First-principles data

At the r²SCAN level, Sr2ZnSi2O7 in P-421m (remark: signs depend on the cell's orientation) shows an electro-optic coefficient r41 of 0.56 pm/V and an electro-optic coefficient r63 of 0.23 pm/V.
At the r²SCAN level, NaGe₃P₃ in Pmc2₁ (remark: signs depend on the cell's orientation) shows an electro-optic coefficient r33 of 1.98 pm/V, an electro-optic coefficient r13 of 0.74 pm/V, an electro-optic coefficient r42 of -0.61 pm/V, an electro-optic coefficient r51 of 0.48 pm/V and an electro-optic coefficient r23 of -0.15 pm/V.
According to r²SCAN, Lu₄Zr₃O₁₂ in P1 (remark: signs depend on the cell's orientation) has an electro-optic coefficient r33 of -0.63 pm/V, an electro-optic coefficient r32 of 0.62 pm/V, an electro-optic coefficient r51 of -0.61 pm/V, an electro-optic coefficient r22 of -0.42 pm/V, an electro-optic coefficient r43 of -0.19 pm/V and an electro-optic coefficient r52 of -0.17 pm/V.
At the r²SCAN level, Ba₂MoO₃F₄ in Cc (remark: signs depend on the cell's orientation) shows an electro-optic coefficient r33 of 13.4 pm/V, an electro-optic coefficient r31 of -10.3 pm/V, an electro-optic coefficient r51 of 7.34 pm/V, an electro-optic coefficient r53 of -6.93 pm/V, an electro-optic coefficient r23 of 4.87 pm/V and an electro-optic coefficient r21 of -4.55 pm/V.
At the r2SCAN and r2SCAN+rVV10 level, GaSe2 in P1 (remark: signs depend on the cell's orientation) shows an electro-optic coefficient r51 of -1.62 pm/V, an electro-optic coefficient r12 of 1.51 pm/V, an electro-optic coefficient r53 of 1.09 pm/V, an electro-optic coefficient r31 of 0.48 pm/V, an electro-optic coefficient r33 of -0.19 pm/V and an electro-optic coefficient r61 of 0.02 pm/V.
According to r²SCAN, ZnP₂ (zinc diphosphide) in Pna2₁ (remark: signs depend on the cell's orientation) has an electro-optic coefficient r42 of 1.97 pm/V, an electro-optic coefficient r23 of 1.52 pm/V, an electro-optic coefficient r33 of 1.16 pm/V, an electro-optic coefficient r13 of -1.05 pm/V and an electro-optic coefficient r51 of -1.04 pm/V.
According to r2SCAN and r2SCAN+rVV10, BaAg₂SnSe₃S in P1 (remark: signs depend on the cell's orientation) has an electro-optic coefficient r31 of 2.08 pm/V, an electro-optic coefficient r21 of 2.04 pm/V, an electro-optic coefficient r62 of 1.63 pm/V, an electro-optic coefficient r33 of 1.63 pm/V, an electro-optic coefficient r13 of 1.58 pm/V and an electro-optic coefficient r12 of 0.87 pm/V.
According to r²SCAN, BaAl(BO₃)F₂ (BABF) in P-62c (remark: signs depend on the cell's orientation) has an electro-optic coefficient r11 of -1.18 pm/V.